Computed values

Task: estimate the r²SCAN result for B2 Lu1 Os3 (#191).
Answer: D(E) averaged from about 0.2 eV below to about 0.2 eV above EF 0.497 states/eV per atom

Task: estimate the PBEsol0 result for Al1 O6 Sc1 Y2 (#187).
Answer: calculated minimum direct band gap 5.561 eV

Q: What does GGA-PBE give for marcasite-type cobalt diantimonide (remark: doubtful: it includes the strain energy of another functional's geometry)?
A: The E_f is -0.15 eV atom⁻¹.
In experiments on CoSb2 (P21/c), the formation enthalpy is -54 kJ/mol (298 K).

Task: estimate the GGA-PBE result for In2 N3 Y1 (#164).
Answer: calculated band gap 0.98 eV

Q: What does GGA-PBEsol give for Mg3 Te4 Zn1 (#166)?
A: The E_f is -0.63 eV atom⁻¹.

Task: estimate the LDA result for Li3PSeS3 (Aem2) (remark: doubtful).
Answer: electron effective mass m* 1.16 m_e

Q: What does SevenNet-0 (machine-learned potential) give for Ru1 Si2 (#225) (lattice parameters set to CoSi2 values) (remark: without LO-TO splitting)?
A: The top zone-centre optical mode is 350 cm^-1.

Task: estimate the GGA-PBE result for Ga2 In1 N5 Sc2 (#166) ((0001)-plane biaxial strain: +2.25%).
Answer: calculated minimum direct band gap 1.428 eV

Task: estimate the GGA-PBEsol result for Ge1 Si1 Ti1 Zr1 (#47) (uniaxial strain ε = +1% along [001]).
Answer: average volume per atom 16.6 Å3/atom

Q: What does r²SCAN give for MgCd4ZnS6 (P3m1) (+1.2% biaxial strain in the (10-10) plane)?
A: The hole effective mass mh* harmonically averaged over directions is 0.535 m_e, the strain energy Es is 1.714 meV/atom and the ⟨σ∥⟩ (tension positive) is 1.069 GPa.

Q: What does GGA-PBEsol give for a nanosheet of Re1 S3 Se1 W1 (lattice parameters set to NbWS3Se values)?
A: The average nearest-neighbor distance is 2.406 Å, the thickness between the outermost atoms is 3.191 Å and the mean Re-site bond distance (CN = 6) is 2.434 Å.

Q: What does r²SCAN+rVV10 give for Ag2 Cu7 Ni1 Pd2 (#25)?
A: The E_f is 0.02 eV atom⁻¹.

Task: estimate the rev-vdW-DF2 result for B1 In1 N4 Sc2 (#10).
Answer: hole effective mass mh* harmonically averaged over directions 0.648 m_e

Q: What does HSE06@PBE give for Hg1 S4 Zn3 (#156) (+1.5% (0001) biaxial strain, out-of-plane dimension fixed)?
A: The calculated band gap is 1.69 eV.

Task: estimate the LDA result for manganese sulfide (#194) (remark: not the ground state).
Answer: density of states at the Fermi level 0.570 states/eV per atom, degree of spin polarisation around EF -19.82 % and largest single-site spin moment (m_max) 1.731 Bohr magnetons
Measurements on MnS (α, Fm-3m) find an ordered moment of 5 μB (for Mn, 4.2 K).

Q: What does rev-vdW-DF2 give for γ-germanium telluride (#62)?
A: The longest center-to-vertex distance in the Ge coordination polyhedron is 3.116 Å.

Q: What does vdW-DF give for MgVO3 (Cmcm) (remark: doubtful)?
A: The electron effective mass m* is 2.36 m_e.

Q: What does SCAN give for fluorite-type nickel disilicide (+3% (001) biaxial strain, out-of-plane dimension fixed)?
A: The D(E) averaged from about 0.2 eV below to about 0.2 eV above EF is 0.300 states/eV per atom and the mean Fermi velocity ⟨vF⟩ is 7.120 10⁵ m/s.

Q: What does GGA-PBEsol give for Ti5C2N3 (R-3m) (-3% biaxial strain in the (0001) plane, other dimensions held)?
A: The average nearest-neighbor distance is 2.073 Å, the shortest bond length from Ti to its first coordination sphere is 2.063 Å and the longest center-to-vertex distance in the Ti coordination polyhedron is 2.091 Å.

Task: estimate the RPBE+D3 result for rock-salt lithium fluoride.
Answer: average high-frequency dielectric constant 1.994, orientationally averaged refractive index in the long-wavelength limit 1.412 and refractive index difference ne − no 0.000
Measurements on LiF (Fm-3m) find an electronic permittivity of 1.92 (rock salt) and a refractive index of 1.39 (at 580 nm).

Q: What does LDA give for Ge1 Si1 Ti2 (#47)?
A: The lowest q = 0 optical phonon frequency ν_opt (minus sign if imaginary) is 92.17 cm^-1.

Q: What does r²SCAN give for Fe1 Mn1 (#123) (remark: doubtful)?
A: The calculated band gap is 0.00 eV.

Task: estimate the PET-OMat-S+D3(BJ) (machine-learned potential) result for C8 Si7 Sn1 (#160) ((0001)-plane biaxial strain: +0.5%).
Answer: average volume per atom 11.0 Å3/atom

Task: estimate the GW (G0W0@LDA) result for rock-salt lead selenide ((001)-plane biaxial strain: -2%).
Answer: calculated band gap 0.28 eV
Measurements on unstrained PbSe (cubic, Fm-3m) find a band gap of 0.28 eV.